Formula, Space group, Case, Theory, Remark, Result
Ta2Nb4Si5, C2/c, "neutral Nb-on-Ta antisite, 44-atom cell", r²SCAN+SOC, -, density of states within about 0.4 eV of the Fermi level 0.472 states/eV per atom
UCr6P4, P-6m2, "neutral Cr-on-P antisite (9-fold site), 33-atom cell", HSE06 hybrid DFT, -, density of states within about 0.4 eV of the Fermi level 0.649 states/eV per atom
Au3 Cu13, "Amm2, no. 38", "point defect Pd_Au (next to 2 Au and 10 Cu), substituted fraction x = 1/6", DFT (PBEsol), -, density of states within about 0.4 eV of the Fermi level 0.300 states/eV per atom
B8 Co3 Fe5, "Pmm2, no. 25", -, AM05, -, density of states within about 0.4 eV of the Fermi level 0.735 states/eV per atom; spin polarisation near the Fermi level -31.32 %; largest spin moment on one atom 1.198 μB
CuAu-type NbIr, -, "point defect Li_Nb, substituted fraction x = 1/16", DFT (PBEsol), -, density of states within about 0.4 eV of the Fermi level 0.836 states/eV per atom
Ca2AuNi3Ge4, P-4m2, "neutral Au-on-Ni antisite (5-fold site), 30-atom cell", r2SCAN meta-GGA, -, density of states within about 0.4 eV of the Fermi level 0.464 states/eV per atom
Ag6 F8 Ni1, "R-3, no. 148", "point defect He_i^0, 30 atoms per supercell", OFR2, -, density of states within about 0.4 eV of the Fermi level 0.333 states/eV per atom; spin polarisation near the Fermi level -36.19 %; net spin moment of the cell 4.014 μB; largest spin moment on one atom 1.661 μB
C2 Hf4 In1 Zn1, "P-6m2, no. 187", "point defect Ge_In, substituted fraction x = 1/4", DFT-LDA, -, density of states within about 0.4 eV of the Fermi level 0.484 states/eV per atom
fluorite-type PuH2, -, -, r²SCAN-L, not the ground state, density of states within about 0.4 eV of the Fermi level 1.108 states/eV per atom; spin polarisation near the Fermi level 74.77 %; largest spin moment on one atom 5.153 μB
MgRh2Zn3, P21/m, -, AM05, -, density of states within about 0.4 eV of the Fermi level 0.385 states/eV per atom
C1 Ge3 Si4, "Pmm2, no. 25", "point defect P_Si (site 8 of 8), x_P = 6.25%", HSE06 hybrid DFT, -, density of states within about 0.4 eV of the Fermi level 0.093 states/eV per atom
Pt2Pd5, C2/m, "neutral Pt vacancy, 28-atom cell", N12, -, density of states within about 0.4 eV of the Fermi level 1.700 states/eV per atom